Calculated properties

Within r2SCAN meta-GGA, an O atom (bonded to 3 In and 1 Zn; 3.14 Å from the defect) at interstitial H (charge +1; as a hydroxyl; nearest metals In at 2.6 Å, In at 2.7 Å, In at 3.0 Å, In at 3.1 Å and In at 3.1 Å) in amorphous In-Zn oxide (In:Zn = 2:1) (remark: not checked against measurements; a learned potential made the glass; includes a lasting rearrangement of the glass; without the cell's charged background, about 0.2 eV higher per unit of positive charge; with the core hole its sign may differ) is found to have an initial-state O 1s binding energy relative to the average for oxygen in the defect-free film of -0.23 eV and an O 1s binding energy shift without final-state effects, relative to the same atom in the absence of the defect of 0.00 eV.